DFT results

gaseous BMe2(SiMe3)⁻, doublet, anion of: dimethyl(trimethylsilyl)borane | ωB97X-D3(BJ) (remark: more diffuse functions might bind the anion more; the ion is at best metastable) | B–C interatomic distance (central atom to ligand) 1.619 Å | distance between B and Si 1.962 Å | θ_C-B-C 115 ° | angle subtended at B by C and Si 121 °
intermediate of the gas-phase ligand exchange Ni(CH2CHCH2)Cp + BCl3 → NiCpCl + BCl2CH2CHCH2, total spin 0, having both the existing and the new bonds | ωB97X-D3(BJ) | boron–carbon distance for the bond that the reaction forms 1.61 Å | B-C Mayer bond order (bond formed by the reaction) 1.06
the reactant complex of the gas-phase ligand exchange BH(CH3)2 + BH3 → BH2CH3 + BH2CH3, singlet | ωB97X-D3(BJ) | r_B–C (bond cleaved in the reaction) 1.58 Å | B-C MBO (bond broken on reaction) 1.24 | r_B–H (bond cleaved in the reaction) 1.29 Å | B-H MBO (bond broken on reaction) 0.52 | boron–hydrogen distance for the bond that the reaction forms 1.36 Å | B-H Mayer bond order (bond formed by the reaction) 0.42
gaseous BMe3(PMe3), name: trimethyl(trimethylphosphine)boron | ωB97X-D3(BJ) | B–C interatomic distance (central atom to ligand) 1.631 Å | distance between B and P 1.959 Å | θ_C-B-C 113 ° | angle subtended at B by C and P 106 °
transition state of the gas-phase protolysis B(CH3)3 + CH3C(O)OH → B(CH3)2(OC(CH3)(O)) + CH4, singlet reaction channel | ωB97X-D3(BJ) | breaking boron–carbon bond distance 1.84 Å | Mayer bond order (MBO) of the B–C bond being broken 0.71 | breaking hydrogen–oxygen bond distance 1.28 Å | Mayer bond order (MBO) of the H–O bond being broken 0.41 | r_B–O (forming bond) 1.56 Å | Mayer bond order of the developing boron–oxygen bond 0.84
the transition state of the gas-phase ligand exchange PtH2(MeCp)(CH3) + BH3 → PtH3(MeCp) + BH2CH3, singlet path | ωB97X-D3(BJ) | r_B–C (forming bond) 2.42 Å | Mayer bond order of the developing boron–carbon bond 0.19